Relaxed structures from a DFT study of these cases:
- tricarbonyl(2,3-dimethylbutadiene)ruthenium adsorbed on β-Si3N4(0001) with 6.0 Cl and 6.0 NH per nm²
- the reaction Ru(dmbd)(CO)3 → Ru(dmbd)(CO)2* + CO (Ru(dmbd)(CO)3 = tricarbonyl(2,3-dimethylbutadiene)ruthenium) on β-Si3N4(0001) with 6.0 Cl and 6.0 NH per nm²

They can include metastable forms and reference structures, such as a clean host or a free molecule. Learned potentials proposed many of the starting structures, and made any amorphous part.

A slab (C9Cl9H37N60O3RuSi45), relaxed in r2SCAN+rVV10 with the first 60 atoms held:
164
Lattice="13.1581 0 0 -6.5791 11.3953 0 0 0 30" pbc="T T F"
H 10.907 0.976 6
H 6.859 1.361 6
H 1.971 1.461 6
H 4.328 4.775 6
H 0.28 5.159 6
H 8.55 5.26 6
H -2.251 8.573 6
H 6.859 8.958 6
H 1.971 9.058 6
H 4.546 1.866 6.36
H -0.657 2.727 6.36
H 9.268 3.005 6.359
H -2.033 5.664 6.36
H 5.922 6.525 6.36
H 2.69 6.803 6.359
H 4.546 9.463 6.36
H -0.657 10.323 6.36
H -3.89 10.602 6.359
N 8.772 0 7.197
Si 10.487 0.212 7.197
Si 7.731 1.378 7.197
Si 1.52 2.207 7.197
N -0.203 2.392 7.197
N 4.609 2.426 7.197
N 8.752 2.779 7.197
N 2.193 3.798 7.197
Si 3.908 4.011 7.197
Si 1.152 5.177 7.197
Si 8.099 6.006 7.197
N -1.97 6.225 7.197
N 6.376 6.19 7.197
N 2.173 6.577 7.197
N -4.386 7.597 7.197
Si -2.672 7.809 7.197
Si 7.731 8.975 7.197
Si 1.52 9.804 7.197
N -0.203 9.989 7.197
N 4.609 10.023 7.197
N -4.406 10.375 7.197
N 4.386 0 8.649
N 10.985 1.02 8.649
N 1.97 1.372 8.649
N 6.782 1.406 8.649
Si 5.059 1.591 8.649
Si -1.152 2.42 8.649
Si 9.251 3.586 8.649
N -2.193 3.798 8.649
N 4.406 4.818 8.649
N 0.203 5.205 8.649
N 8.549 5.171 8.649
Si -1.52 5.39 8.649
Si 5.427 6.218 8.649
Si 2.672 7.384 8.649
N 4.386 7.597 8.649
N -2.173 8.617 8.649
N 1.97 8.969 8.649
N 6.782 9.003 8.649
Si 5.059 9.188 8.649
Si -1.152 10.017 8.649
Si -3.908 11.183 8.649
N 8.772 0 10.106
Si 10.489 0.206 10.099
Si 7.736 1.384 10.098
Si 1.513 2.209 10.099
N -0.215 2.388 10.098
N 4.618 2.418 10.099
N 8.755 2.79 10.098
N 2.193 3.798 10.105
Si 3.91 4.003 10.099
Si 1.157 5.182 10.098
Si 8.092 6.008 10.098
N -1.961 6.218 10.098
N 6.365 6.187 10.097
N 2.175 6.587 10.096
N -4.386 7.597 10.105
Si -2.67 7.803 10.098
Si 7.736 8.981 10.098
Si 1.512 9.806 10.097
N -0.214 9.986 10.098
N 4.617 10.016 10.098
N -4.403 10.387 10.098
N 8.563 5.183 11.55
N 1.982 8.979 11.548
N 4.386 0.001 11.649
N 10.968 1.026 11.551
N 1.982 1.384 11.551
N 6.787 1.388 11.551
Si 5.07 1.588 11.561
Si -1.16 2.414 11.558
Si 9.249 3.598 11.557
N -2.193 3.799 11.646
N 4.39 4.823 11.551
N 0.207 5.188 11.55
Si -1.509 5.387 11.557
Si 5.419 6.211 11.557
Si 2.67 7.393 11.556
N 4.385 7.596 11.647
N -2.189 8.623 11.55
N 6.785 8.986 11.55
Si 5.069 9.183 11.557
Si -1.161 10.011 11.557
Si -3.91 11.194 11.558
N -0.143 2.393 12.922
N 4.582 2.48 12.928
N 8.725 2.724 12.922
N 6.438 6.193 12.92
N -2 6.279 12.922
N 2.143 6.52 12.92
N -0.141 9.99 12.922
N 4.579 10.076 12.922
N -4.437 10.321 12.922
Si 10.467 0.22 12.994
Si 7.739 1.356 12.991
Si 1.536 2.22 12.995
Si 3.886 4.019 12.995
Si 1.156 5.152 12.993
Si 8.117 6.021 12.993
Si -2.694 7.817 12.991
Si 7.735 8.953 12.992
Si 1.537 9.818 12.987
N 2.193 3.796 13.06
N -4.386 7.598 13.059
N 2.194 11.393 13.064
H 4.569 1.953 13.792
H -0.599 2.661 13.785
H 9.169 2.997 13.79
H -2.007 5.749 13.785
H 5.98 6.445 13.786
H 2.62 6.766 13.778
H 4.585 9.549 13.786
H -0.598 10.259 13.784
H -3.988 10.593 13.787
Cl 10.964 1.097 14.8
Cl 2.045 1.347 14.795
Cl 6.735 1.358 14.799
Cl 4.385 4.907 14.794
Cl 0.144 5.149 14.796
Cl 8.624 5.147 14.791
Cl -2.189 8.696 14.796
Cl 2.049 8.929 14.787
Cl 6.724 8.948 14.798
H 0.082 10.382 16.625
H 2.06 11.083 16.795
O 4.377 2.245 17.101
O 8.797 3.347 17.41
H -1.516 10.364 17.39
C -0.457 10.15 17.542
H -0.365 9.073 17.716
C 5.279 2.077 17.791
C 2.456 11.004 17.807
H 9.875 0.298 17.899
H 2.848 9.99 17.934
C 7.987 2.77 17.982
C 0.063 10.899 18.732
C 1.429 11.286 18.862
Ru 6.739 1.702 18.958
H -1.877 11.15 19.625
C -0.817 11.311 19.793
C 8.345 0.642 20.04
H 9.341 1.067 20.072
C 6.303 2.91 20.379
H -0.514 11.195 20.826
H 7.962 0.34 21.007
O 6.054 3.593 21.263

A slab (C9Cl9H37N60O3RuSi45), relaxed in r2SCAN+rVV10 with the first 60 atoms held:
164
Lattice="13.1581 0 0 -6.5791 11.3953 0 0 0 30" pbc="T T F"
H 10.907 0.976 6
H 6.859 1.361 6
H 1.971 1.461 6
H 4.328 4.775 6
H 0.28 5.159 6
H 8.55 5.26 6
H -2.251 8.573 6
H 6.859 8.958 6
H 1.971 9.058 6
H 4.546 1.866 6.36
H -0.657 2.727 6.36
H 9.268 3.005 6.359
H -2.033 5.664 6.36
H 5.922 6.525 6.36
H 2.69 6.803 6.359
H 4.546 9.463 6.36
H -0.657 10.323 6.36
H -3.89 10.602 6.359
N 8.772 0 7.197
Si 10.487 0.212 7.197
Si 7.731 1.378 7.197
Si 1.52 2.207 7.197
N -0.203 2.392 7.197
N 4.609 2.426 7.197
N 8.752 2.779 7.197
N 2.193 3.798 7.197
Si 3.908 4.011 7.197
Si 1.152 5.177 7.197
Si 8.099 6.006 7.197
N -1.97 6.225 7.197
N 6.376 6.19 7.197
N 2.173 6.577 7.197
N -4.386 7.597 7.197
Si -2.672 7.809 7.197
Si 7.731 8.975 7.197
Si 1.52 9.804 7.197
N -0.203 9.989 7.197
N 4.609 10.023 7.197
N -4.406 10.375 7.197
N 4.386 0 8.649
N 10.985 1.02 8.649
N 1.97 1.372 8.649
N 6.782 1.406 8.649
Si 5.059 1.591 8.649
Si -1.152 2.42 8.649
Si 9.251 3.586 8.649
N -2.193 3.798 8.649
N 4.406 4.818 8.649
N 0.203 5.205 8.649
N 8.549 5.171 8.649
Si -1.52 5.39 8.649
Si 5.427 6.218 8.649
Si 2.672 7.384 8.649
N 4.386 7.597 8.649
N -2.173 8.617 8.649
N 1.97 8.969 8.649
N 6.782 9.003 8.649
Si 5.059 9.188 8.649
Si -1.152 10.017 8.649
Si -3.908 11.183 8.649
N 8.772 0 10.105
Si 10.488 0.205 10.098
Si 7.736 1.384 10.097
Si 1.513 2.209 10.097
N -0.214 2.388 10.097
N 4.617 2.418 10.098
N 8.755 2.79 10.097
N 2.193 3.799 10.104
Si 3.91 4.004 10.099
Si 1.157 5.183 10.099
Si 8.091 6.008 10.099
N -1.961 6.218 10.097
N 6.364 6.187 10.098
N 2.176 6.589 10.098
N -4.386 7.597 10.105
Si -2.67 7.802 10.098
Si 7.736 8.981 10.098
Si 1.512 9.806 10.099
N -0.215 9.985 10.099
N 4.617 10.015 10.098
N -4.404 10.386 10.098
N 1.982 1.383 11.549
N 6.786 1.39 11.549
N 4.386 -0.001 11.648
N 10.969 1.024 11.55
Si 5.07 1.587 11.558
Si -1.161 2.413 11.555
Si 9.251 3.598 11.554
N -2.192 3.799 11.642
N 4.389 4.823 11.552
N 0.208 5.19 11.551
N 8.561 5.182 11.551
Si -1.508 5.385 11.556
Si 5.418 6.211 11.558
Si 2.669 7.395 11.559
N 4.385 7.597 11.648
N -2.19 8.62 11.552
N 1.981 8.981 11.553
N 6.786 8.987 11.552
Si 5.069 9.184 11.558
Si -1.161 10.009 11.559
Si -3.909 11.193 11.557
N -0.143 2.395 12.92
N 4.575 2.477 12.922
N 8.73 2.725 12.918
N 6.436 6.191 12.923
N -2.003 6.273 12.921
N 2.143 6.524 12.925
N -0.144 9.991 12.925
N 4.578 10.076 12.923
N -4.435 10.32 12.922
Si 10.466 0.22 12.994
Si 7.739 1.36 12.989
Si 1.535 2.226 12.987
Si 3.886 4.017 12.995
Si 1.156 5.156 12.995
Si 8.114 6.018 12.995
Si -2.694 7.811 12.992
Si 7.736 8.951 12.992
Si 1.535 9.821 12.994
N 8.773 0 13.059
N 2.193 3.799 13.059
N 8.771 7.594 13.06
H 4.591 1.956 13.79
H -0.598 2.661 13.784
H 9.176 2.995 13.785
H -1.999 5.746 13.785
H 5.976 6.441 13.79
H 2.601 6.787 13.788
H 4.576 9.547 13.787
H -0.6 10.261 13.788
H -3.97 10.578 13.784
Cl 10.968 1.098 14.797
Cl 2.033 1.351 14.793
Cl 6.734 1.376 14.789
Cl 4.389 4.884 14.804
Cl 0.146 5.147 14.798
Cl 8.617 5.143 14.799
Cl -2.191 8.682 14.797
Cl 2.04 8.95 14.802
Cl 6.729 8.953 14.802
H 4.226 0.118 16.09
H -0.801 10.873 16.785
H -4.459 10.876 17.025
C -1.808 11.221 16.981
H -4.112 9.227 17.521
O 2.509 2.939 17.772
O 7.15 2.933 17.816
C -4.029 10.275 17.826
C -2.586 10.623 18.031
C 3.375 2.274 18.121
C 6.265 2.29 18.155
H 0.138 10.596 18.494
Ru 4.82 1.171 18.719
H -4.634 10.412 18.721
C -1.906 10.418 19.266
C -0.531 10.833 19.313
H -0.057 10.817 20.287
H -2.569 8.762 20.431
C 4.667 1.807 20.513
C -2.585 9.855 20.479
H -3.624 10.168 20.568
H -2.056 10.15 21.384
O 4.594 2.148 21.605

A slab (C9Cl9H37N60O3RuSi45), relaxed in r2SCAN+rVV10 with the first 60 atoms held:
164
Lattice="13.1581 0 0 -6.5791 11.3953 0 0 0 30" pbc="T T F"
H 10.907 0.976 6
H 6.859 1.361 6
H 1.971 1.461 6
H 4.328 4.775 6
H 0.28 5.159 6
H 8.55 5.26 6
H -2.251 8.573 6
H 6.859 8.958 6
H 1.971 9.058 6
H 4.546 1.866 6.36
H -0.657 2.727 6.36
H 9.268 3.005 6.359
H -2.033 5.664 6.36
H 5.922 6.525 6.36
H 2.69 6.803 6.359
H 4.546 9.463 6.36
H -0.657 10.323 6.36
H -3.89 10.602 6.359
N 8.772 0 7.197
Si 10.487 0.212 7.197
Si 7.731 1.378 7.197
Si 1.52 2.207 7.197
N -0.203 2.392 7.197
N 4.609 2.426 7.197
N 8.752 2.779 7.197
N 2.193 3.798 7.197
Si 3.908 4.011 7.197
Si 1.152 5.177 7.197
Si 8.099 6.006 7.197
N -1.97 6.225 7.197
N 6.376 6.19 7.197
N 2.173 6.577 7.197
N -4.386 7.597 7.197
Si -2.672 7.809 7.197
Si 7.731 8.975 7.197
Si 1.52 9.804 7.197
N -0.203 9.989 7.197
N 4.609 10.023 7.197
N -4.406 10.375 7.197
N 4.386 0 8.649
N 10.985 1.02 8.649
N 1.97 1.372 8.649
N 6.782 1.406 8.649
Si 5.059 1.591 8.649
Si -1.152 2.42 8.649
Si 9.251 3.586 8.649
N -2.193 3.798 8.649
N 4.406 4.818 8.649
N 0.203 5.205 8.649
N 8.549 5.171 8.649
Si -1.52 5.39 8.649
Si 5.427 6.218 8.649
Si 2.672 7.384 8.649
N 4.386 7.597 8.649
N -2.173 8.617 8.649
N 1.97 8.969 8.649
N 6.782 9.003 8.649
Si 5.059 9.188 8.649
Si -1.152 10.017 8.649
Si -3.908 11.183 8.649
N 8.772 0 10.106
Si 10.489 0.206 10.099
Si 7.736 1.384 10.098
Si 1.513 2.209 10.099
N -0.215 2.388 10.098
N 4.618 2.418 10.099
N 8.755 2.79 10.098
N 2.193 3.798 10.105
Si 3.91 4.004 10.099
Si 1.157 5.182 10.098
Si 8.092 6.008 10.098
N -1.961 6.218 10.098
N 6.365 6.187 10.097
N 2.175 6.587 10.096
N -4.386 7.597 10.105
Si -2.67 7.803 10.098
Si 7.736 8.981 10.098
Si 1.512 9.806 10.097
N -0.214 9.986 10.098
N 4.617 10.015 10.098
N -4.403 10.387 10.098
N 8.563 5.183 11.55
N 1.982 8.979 11.548
N 4.386 0.001 11.649
N 10.968 1.025 11.552
N 1.983 1.384 11.551
N 6.787 1.388 11.551
Si 5.07 1.589 11.561
Si -1.16 2.414 11.558
Si 9.249 3.597 11.558
N -2.193 3.799 11.647
N 4.39 4.823 11.551
N 0.207 5.188 11.55
Si -1.51 5.386 11.558
Si 5.419 6.211 11.557
Si 2.67 7.393 11.556
N 4.385 7.596 11.647
N -2.189 8.623 11.55
N 6.785 8.986 11.55
Si 5.069 9.183 11.557
Si -1.161 10.011 11.557
Si -3.91 11.194 11.558
N -0.142 2.392 12.923
N 4.583 2.482 12.928
N 8.724 2.723 12.922
N 6.439 6.194 12.92
N -2 6.28 12.922
N 2.143 6.521 12.919
N -0.141 9.989 12.922
N 4.579 10.076 12.923
N -4.438 10.322 12.922
Si 10.467 0.219 12.994
Si 7.739 1.355 12.99
Si 1.537 2.221 12.995
Si 3.886 4.02 12.995
Si 1.156 5.152 12.992
Si 8.117 6.022 12.993
Si -2.694 7.818 12.992
Si 7.735 8.953 12.992
Si 1.537 9.818 12.987
N 2.194 3.797 13.06
N -4.385 7.599 13.059
N 2.195 11.392 13.062
H 4.571 1.955 13.792
H -0.599 2.66 13.786
H 9.17 2.995 13.79
H -2.007 5.75 13.785
H 5.98 6.446 13.786
H 2.621 6.766 13.777
H 4.585 9.549 13.787
H -0.598 10.259 13.784
H -3.988 10.593 13.787
Cl 10.962 1.097 14.801
Cl 2.048 1.348 14.796
Cl 6.734 1.35 14.798
Cl 4.384 4.911 14.792
Cl 0.144 5.149 14.796
Cl 8.624 5.148 14.79
Cl -2.189 8.698 14.797
Cl 2.046 8.928 14.787
Cl 6.725 8.948 14.798
H 0.044 10.366 16.678
H 2.044 11.009 16.816
O 4.443 2.331 17.103
O 8.946 3.234 17.291
H -1.554 10.464 17.436
C -0.509 10.198 17.601
C 5.357 2.156 17.774
H -0.477 9.125 17.815
C 2.439 10.931 17.828
H 9.894 0.181 17.903
C 8.112 2.726 17.895
H 2.777 9.9 17.975
C 0.049 10.96 18.765
Ru 6.825 1.762 18.926
C 1.432 11.289 18.879
H -1.872 11.325 19.661
C 5.774 0.048 19.818
C 8.388 0.664 20.032
H 9.403 1.044 20.046
C 6.47 3.042 20.307
H -0.501 11.342 20.853
H 7.997 0.411 21.009
O 6.271 3.77 21.167

A slab (C9Cl9H37N60O3RuSi45), relaxed in r2SCAN+rVV10 with the first 60 atoms held:
164
Lattice="13.1581 0 0 -6.5791 11.3953 0 0 0 30" pbc="T T F"
H 10.907 0.976 6
H 6.859 1.361 6
H 1.971 1.461 6
H 4.328 4.775 6
H 0.28 5.159 6
H 8.55 5.26 6
H -2.251 8.573 6
H 6.859 8.958 6
H 1.971 9.058 6
H 4.546 1.866 6.36
H -0.657 2.727 6.36
H 9.268 3.005 6.359
H -2.033 5.664 6.36
H 5.922 6.525 6.36
H 2.69 6.803 6.359
H 4.546 9.463 6.36
H -0.657 10.323 6.36
H -3.89 10.602 6.359
N 8.772 0 7.197
Si 10.487 0.212 7.197
Si 7.731 1.378 7.197
Si 1.52 2.207 7.197
N -0.203 2.392 7.197
N 4.609 2.426 7.197
N 8.752 2.779 7.197
N 2.193 3.798 7.197
Si 3.908 4.011 7.197
Si 1.152 5.177 7.197
Si 8.099 6.006 7.197
N -1.97 6.225 7.197
N 6.376 6.19 7.197
N 2.173 6.577 7.197
N -4.386 7.597 7.197
Si -2.672 7.809 7.197
Si 7.731 8.975 7.197
Si 1.52 9.804 7.197
N -0.203 9.989 7.197
N 4.609 10.023 7.197
N -4.406 10.375 7.197
N 4.386 0 8.649
N 10.985 1.02 8.649
N 1.97 1.372 8.649
N 6.782 1.406 8.649
Si 5.059 1.591 8.649
Si -1.152 2.42 8.649
Si 9.251 3.586 8.649
N -2.193 3.798 8.649
N 4.406 4.818 8.649
N 0.203 5.205 8.649
N 8.549 5.171 8.649
Si -1.52 5.39 8.649
Si 5.427 6.218 8.649
Si 2.672 7.384 8.649
N 4.386 7.597 8.649
N -2.173 8.617 8.649
N 1.97 8.969 8.649
N 6.782 9.003 8.649
Si 5.059 9.188 8.649
Si -1.152 10.017 8.649
Si -3.908 11.183 8.649
N 8.772 0 10.105
Si 10.489 0.206 10.098
Si 7.735 1.384 10.098
Si 1.513 2.209 10.099
N -0.214 2.389 10.098
N 4.617 2.418 10.099
N 8.755 2.79 10.097
N 2.193 3.798 10.105
Si 3.909 4.003 10.099
Si 1.157 5.182 10.098
Si 8.091 6.008 10.098
N -1.961 6.218 10.098
N 6.364 6.186 10.098
N 2.176 6.588 10.097
N -4.386 7.597 10.104
Si -2.67 7.803 10.097
Si 7.736 8.981 10.098
Si 1.513 9.806 10.098
N -0.214 9.986 10.098
N 4.617 10.015 10.098
N -4.404 10.387 10.098
N 10.968 1.027 11.55
N 8.563 5.182 11.55
N -2.19 8.624 11.549
N 1.982 8.979 11.549
N 6.785 8.983 11.548
N 1.982 1.383 11.552
N 6.786 1.389 11.55
Si 5.069 1.589 11.561
Si -1.16 2.415 11.557
Si 9.25 3.597 11.556
N -2.193 3.801 11.648
N 4.388 4.823 11.552
N 0.207 5.189 11.551
Si -1.509 5.389 11.558
Si 5.419 6.209 11.558
Si 2.669 7.393 11.557
N 4.386 7.595 11.648
Si 5.069 9.183 11.557
Si -1.16 10.011 11.557
Si -3.91 11.193 11.559
N 4.386 0 11.65
N -0.143 2.395 12.921
N 4.578 2.48 12.928
N 8.725 2.724 12.92
N 6.438 6.186 12.922
N -1.998 6.285 12.924
N 2.141 6.523 12.923
N -0.14 9.987 12.923
N 4.58 10.077 12.921
N -4.44 10.319 12.921
Si 10.467 0.22 12.991
Si 7.739 1.355 12.989
Si 1.535 2.221 12.995
Si 3.885 4.019 12.997
Si 1.156 5.153 12.993
Si 8.116 6.02 12.992
Si -2.697 7.821 12.988
Si 7.731 8.951 12.993
Si 1.539 9.819 12.99
N 2.192 3.797 13.063
N 8.771 7.596 13.059
N 2.196 11.394 13.057
H 4.582 1.959 13.796
H -0.601 2.654 13.786
H 9.181 2.988 13.784
H -2.008 5.753 13.785
H 5.981 6.45 13.786
H 2.615 6.773 13.781
H 4.593 9.554 13.787
H -0.594 10.275 13.781
H -3.996 10.592 13.789
Cl 10.967 1.096 14.798
Cl 2.031 1.34 14.797
Cl 6.728 1.352 14.789
Cl 4.382 4.909 14.794
Cl 0.142 5.15 14.798
Cl 8.631 5.146 14.796
Cl -2.208 8.717 14.793
Cl 2.053 8.945 14.795
Cl 6.718 8.938 14.791
O 4.544 2.075 16.939
H -0.067 9.894 16.897
H -1.256 8.254 17.406
H 0.742 11.341 17.505
O -4.973 10.091 17.611
C 4.335 1.236 17.693
C 0.4 10.342 17.774
H 1.287 9.746 18.014
C -4.061 10.557 18.128
H -2.628 7.786 18.42
C -1.592 8.126 18.433
H -0.995 7.328 18.883
C -0.512 10.396 18.963
Ru -2.539 11.294 19.022
C -1.45 9.366 19.261
H 6.67 0.981 19.55
C 6.065 0.133 19.851
C 3.141 1.006 20.293
C -2.304 9.589 20.396
H -3.118 8.885 20.527
H -0.552 11.376 20.923
O 2.639 1.65 21.095
H -1.888 9.958 21.325

A slab (C9Cl9H37N60O3RuSi45), relaxed in r2SCAN+rVV10 with the first 60 atoms held:
164
Lattice="13.1581 0 0 -6.5791 11.3953 0 0 0 30" pbc="T T F"
H 10.907 0.976 6
H 6.859 1.361 6
H 1.971 1.461 6
H 4.328 4.775 6
H 0.28 5.159 6
H 8.55 5.26 6
H -2.251 8.573 6
H 6.859 8.958 6
H 1.971 9.058 6
H 4.546 1.866 6.36
H -0.657 2.727 6.36
H 9.268 3.005 6.359
H -2.033 5.664 6.36
H 5.922 6.525 6.36
H 2.69 6.803 6.359
H 4.546 9.463 6.36
H -0.657 10.323 6.36
H -3.89 10.602 6.359
N 8.772 0 7.197
Si 10.487 0.212 7.197
Si 7.731 1.378 7.197
Si 1.52 2.207 7.197
N -0.203 2.392 7.197
N 4.609 2.426 7.197
N 8.752 2.779 7.197
N 2.193 3.798 7.197
Si 3.908 4.011 7.197
Si 1.152 5.177 7.197
Si 8.099 6.006 7.197
N -1.97 6.225 7.197
N 6.376 6.19 7.197
N 2.173 6.577 7.197
N -4.386 7.597 7.197
Si -2.672 7.809 7.197
Si 7.731 8.975 7.197
Si 1.52 9.804 7.197
N -0.203 9.989 7.197
N 4.609 10.023 7.197
N -4.406 10.375 7.197
N 4.386 0 8.649
N 10.985 1.02 8.649
N 1.97 1.372 8.649
N 6.782 1.406 8.649
Si 5.059 1.591 8.649
Si -1.152 2.42 8.649
Si 9.251 3.586 8.649
N -2.193 3.798 8.649
N 4.406 4.818 8.649
N 0.203 5.205 8.649
N 8.549 5.171 8.649
Si -1.52 5.39 8.649
Si 5.427 6.218 8.649
Si 2.672 7.384 8.649
N 4.386 7.597 8.649
N -2.173 8.617 8.649
N 1.97 8.969 8.649
N 6.782 9.003 8.649
Si 5.059 9.188 8.649
Si -1.152 10.017 8.649
Si -3.908 11.183 8.649
N 8.772 0 10.105
Si 10.489 0.206 10.099
Si 7.735 1.384 10.099
Si 1.513 2.209 10.099
N -0.214 2.389 10.097
N 4.618 2.418 10.098
N 8.755 2.79 10.098
N 2.193 3.799 10.105
Si 3.91 4.003 10.099
Si 1.157 5.182 10.098
Si 8.091 6.008 10.098
N -1.962 6.217 10.097
N 6.364 6.187 10.098
N 2.176 6.588 10.098
N -4.386 7.597 10.105
Si -2.67 7.802 10.097
Si 7.735 8.981 10.099
Si 1.512 9.807 10.098
N -0.214 9.986 10.097
N 4.617 10.015 10.098
N -4.404 10.387 10.098
N -2.189 8.622 11.548
N 1.982 8.98 11.55
N 4.386 0.001 11.648
N 10.969 1.026 11.55
N 1.984 1.385 11.551
N 6.786 1.391 11.552
Si 5.07 1.588 11.559
Si -1.159 2.413 11.557
Si 9.249 3.596 11.557
N -2.193 3.798 11.647
N 4.389 4.823 11.552
N 0.207 5.188 11.55
N 8.562 5.182 11.55
Si -1.51 5.385 11.556
Si 5.419 6.211 11.558
Si 2.669 7.396 11.557
N 4.386 7.597 11.649
N 6.785 8.986 11.551
Si 5.069 9.185 11.558
Si -1.16 10.011 11.557
Si -3.91 11.194 11.558
N -0.14 2.396 12.921
N 4.58 2.48 12.925
N 8.721 2.726 12.923
N 6.437 6.188 12.923
N -2.001 6.278 12.921
N 2.142 6.523 12.921
N -0.142 9.992 12.921
N 4.577 10.077 12.923
N -4.437 10.322 12.923
Si 10.466 0.222 12.994
Si 7.735 1.357 12.995
Si 1.538 2.221 12.995
Si 3.887 4.018 12.994
Si 1.158 5.153 12.99
Si 8.116 6.02 12.992
Si -2.695 7.816 12.987
Si 7.735 8.953 12.993
Si 1.536 9.822 12.99
N 8.773 0.001 13.061
N 2.194 3.799 13.061
N 8.771 7.596 13.058
H 4.573 1.949 13.788
H -0.602 2.639 13.788
H 9.187 2.983 13.785
H -2.015 5.746 13.782
H 5.981 6.456 13.786
H 2.608 6.78 13.782
H 4.58 9.551 13.788
H -0.596 10.27 13.783
H -3.979 10.585 13.787
Cl 10.971 1.107 14.79
Cl 2.052 1.349 14.795
Cl 6.724 1.348 14.798
Cl 4.383 4.902 14.799
Cl 8.629 5.149 14.798
Cl 0.148 5.154 14.801
Cl -2.196 8.707 14.781
Cl 2.039 8.942 14.794
Cl 6.723 8.945 14.798
H -0.627 7.223 16.866
O -2.016 11.114 16.906
H 1.443 7.226 17.04
O 2.502 11.285 17.304
C -1.196 10.722 17.608
H -2.163 7.544 17.677
C -1.146 7.181 17.822
C 1.586 10.852 17.839
H 2.817 7.914 17.922
C 1.882 7.361 18.027
H -1.212 6.13 18.123
H 2.133 6.369 18.417
Ru 0.133 10.11 18.837
C -0.455 7.963 18.897
C 0.964 8.051 18.989
H -2.274 8.762 19.718
C -1.203 8.703 19.878
H 2.548 9.06 20.037
C 6.529 0.114 20.122
C 1.48 8.869 20.055
O 6.421 0.91 20.937
H -0.915 8.664 20.921
H 1.067 8.78 21.052

A slab (C9Cl9H37N60O3RuSi45), relaxed in r2SCAN+rVV10 with the first 60 atoms held:
164
Lattice="13.1581 0 0 -6.5791 11.3953 0 0 0 30" pbc="T T F"
H 10.907 0.976 6
H 6.859 1.361 6
H 1.971 1.461 6
H 4.328 4.775 6
H 0.28 5.159 6
H 8.55 5.26 6
H -2.251 8.573 6
H 6.859 8.958 6
H 1.971 9.058 6
H 4.546 1.866 6.36
H -0.657 2.727 6.36
H 9.268 3.005 6.359
H -2.033 5.664 6.36
H 5.922 6.525 6.36
H 2.69 6.803 6.359
H 4.546 9.463 6.36
H -0.657 10.323 6.36
H -3.89 10.602 6.359
N 8.772 0 7.197
Si 10.487 0.212 7.197
Si 7.731 1.378 7.197
Si 1.52 2.207 7.197
N -0.203 2.392 7.197
N 4.609 2.426 7.197
N 8.752 2.779 7.197
N 2.193 3.798 7.197
Si 3.908 4.011 7.197
Si 1.152 5.177 7.197
Si 8.099 6.006 7.197
N -1.97 6.225 7.197
N 6.376 6.19 7.197
N 2.173 6.577 7.197
N -4.386 7.597 7.197
Si -2.672 7.809 7.197
Si 7.731 8.975 7.197
Si 1.52 9.804 7.197
N -0.203 9.989 7.197
N 4.609 10.023 7.197
N -4.406 10.375 7.197
N 4.386 0 8.649
N 10.985 1.02 8.649
N 1.97 1.372 8.649
N 6.782 1.406 8.649
Si 5.059 1.591 8.649
Si -1.152 2.42 8.649
Si 9.251 3.586 8.649
N -2.193 3.798 8.649
N 4.406 4.818 8.649
N 0.203 5.205 8.649
N 8.549 5.171 8.649
Si -1.52 5.39 8.649
Si 5.427 6.218 8.649
Si 2.672 7.384 8.649
N 4.386 7.597 8.649
N -2.173 8.617 8.649
N 1.97 8.969 8.649
N 6.782 9.003 8.649
Si 5.059 9.188 8.649
Si -1.152 10.017 8.649
Si -3.908 11.183 8.649
N 8.772 0 10.105
Si 10.488 0.206 10.099
Si 7.736 1.384 10.098
Si 1.513 2.209 10.098
N -0.214 2.387 10.098
N 4.617 2.418 10.098
N 8.755 2.789 10.097
N 2.193 3.798 10.104
Si 3.909 4.004 10.098
Si 1.157 5.182 10.098
Si 8.091 6.008 10.098
N -1.962 6.217 10.097
N 6.364 6.188 10.098
N 2.175 6.589 10.098
N -4.386 7.597 10.105
Si -2.67 7.802 10.097
Si 7.735 8.981 10.098
Si 1.512 9.806 10.098
N -0.215 9.986 10.098
N 4.617 10.015 10.098
N -4.404 10.387 10.098
N 4.387 4.825 11.549
N 8.563 5.181 11.55
N -2.19 8.622 11.55
N 4.386 0.001 11.65
N 10.969 1.024 11.551
N 1.984 1.384 11.551
N 6.786 1.391 11.55
Si 5.069 1.589 11.56
Si -1.159 2.411 11.558
Si 9.251 3.597 11.555
N -2.191 3.797 11.645
N 0.207 5.188 11.55
Si -1.509 5.384 11.555
Si 5.418 6.212 11.557
Si 2.668 7.395 11.558
N 4.384 7.597 11.648
N 1.981 8.981 11.552
N 6.785 8.986 11.551
Si 5.068 9.184 11.558
Si -1.161 10.01 11.558
Si -3.909 11.194 11.557
N -0.141 2.389 12.923
N 4.579 2.484 12.924
N 8.727 2.725 12.92
N 6.437 6.19 12.921
N -2.003 6.274 12.919
N 2.138 6.525 12.923
N -0.143 9.989 12.924
N 4.577 10.076 12.924
N -4.436 10.32 12.921
Si 10.465 0.221 12.995
Si 7.738 1.36 12.99
Si 1.538 2.222 12.993
Si 3.885 4.022 12.994
Si 1.154 5.154 12.994
Si 8.115 6.018 12.992
Si -2.696 7.812 12.987
Si 7.735 8.952 12.992
Si 1.536 9.821 12.993
N 8.771 0.001 13.059
N 2.192 3.799 13.06
N 8.77 7.595 13.058
H 4.583 1.961 13.791
H -0.599 2.648 13.788
H 9.184 2.987 13.784
H -2.002 5.748 13.783
H 5.977 6.441 13.787
H 2.604 6.781 13.784
H 4.577 9.548 13.787
H -0.6 10.257 13.787
H -3.984 10.589 13.786
Cl 10.96 1.098 14.799
Cl 2.053 1.348 14.797
Cl 6.732 1.37 14.794
Cl 4.382 4.914 14.79
Cl 0.141 5.149 14.796
Cl 8.622 5.145 14.797
Cl -2.192 8.678 14.796
Cl 2.044 8.949 14.8
Cl 6.73 8.952 14.801
H -1.033 10.676 16.376
H -3.306 10.795 17.042
O 4.328 2.548 17.226
H 0.201 9.816 17.392
C -0.689 10.433 17.374
C 5.012 1.866 17.844
O 8.865 1.52 17.852
H -3.508 9.249 17.854
C -3.163 10.279 17.992
C 7.828 1.226 18.238
C -1.712 10.274 18.372
H -3.8 10.75 18.738
Ru 6.102 0.657 18.842
H 0.826 9.669 19.276
C -1.261 10.174 19.72
C 0.163 10.238 19.916
C 5.97 1.699 20.439
H -3.131 10.601 20.733
C -2.199 10.06 20.883
H 0.502 10.314 20.943
H -2.445 9.007 21.051
O 5.894 2.293 21.416
H -1.726 10.432 21.792
